When O diffusion along the (11-21)[1-100] symmetric tilt grain boundary in hcp Ti is calculated with PBEsol (remark: the same calculation in r2SCAN missed its lab check), the migration barrier of the interstitial O (along [1-100]) is 1.93 eV and the migration barrier of the interstitial O (along [11-2-6]) is 1.93 eV.